Computed values

According to B3LYP-D4/C-PCM, the first transition state in the aqueous cleavage of the Si-Si bond of Si(SiH3)2F-SiH3 (a cluster model of silicon) by OH⁻ with N(CH3)4⁺ (3 further explicit waters, etchant at 1 mol/L, its parts already together, associative path; at this point: Si-O forms and H transfer) (remark: a structure keeps a stray imaginary mode) has a Si-Si distance (bond to the leaving group) of 2.349 Å, a magnitude of the imaginary frequency of 181 cm-1, a Si-O distance (forming bond) of 2.308 Å and an angle between the forming bond and the bond to the leaving group of 81 degrees.
According to B3LYP-D4/C-PCM, the third transition state in the aqueous oxidation of the Si-Si bond of Si(OH)3-Si(SiH3)2GeH3 (a cluster model of SiGe) by peracetic acid (3 further explicit waters, etchant at 1 mol/L, multistep oxidation; at this point: Si-O forms, Si-Si breaks, O-O breaks and H transfer) has a Si-Si distance (bond to the leaving group) of 2.429 Å and a magnitude of the imaginary frequency of 427 cm-1.
At the B3LYP-D4/C-PCM level, the second intermediate in the aqueous cleavage of the Si-Si bond of SiH(OSiH3)(SiH3)-SiH3 (a cluster model of silicon's native oxide) by HF2⁻ with NH4⁺ (3 further explicit waters, etchant at 1 mol/L, its parts already together, associative path; at this point: with the bond broken and a new group on the center) shows a Si-Si distance (bond to the leaving group) of 4.076 Å, a Si-F distance (new bond) of 1.637 Å and an angle between the new bond and the bond to the leaving group of 86 degrees.
According to B3LYP-D4/C-PCM, the first intermediate along the aqueous HF2⁻-mediated breaking of the Si-Si bond in SiF3-SiH2OH (model cluster for silicon) (3 further explicit waters, etchant at 1 mol/L, associative path; at this point: adduct) has a Si-Si distance (bond to the leaving group) of 2.343 Å.
According to ωB97X-D3(BJ), the oxidative addition (OA) saddle point of the gas-phase reaction RuH2(PF3)3 + Si2H6 → RuH2(SiH3)2(PF3)3 (singlet reaction channel) has a Si-Si distance (breaking bond) of 2.36 Å, a Si-Si Mayer bond order (breaking bond) of 0.85, a Ru-Si distance (shorter forming bond) of 2.87 Å, a Ru-Si Mayer bond order (shorter forming bond) of 0.26, a Ru-Si distance (longer forming bond) of 3.02 Å and a Ru-Si Mayer bond order (longer forming bond) of 0.21.
According to B3LYP-D4/C-PCM, the third first-order saddle point for HF2⁻-induced rupture of the Si-Si bond in a Si(SiH3)(OH)2-SiH3 cluster representing silicon, in aqueous solution (4 further explicit waters, etchant at 1 mol/L, associative path; at this point: Si-Si breaks) has a Si-Si distance (bond to the leaving group) of 3.256 Å and a magnitude of the imaginary frequency of 56 cm-1.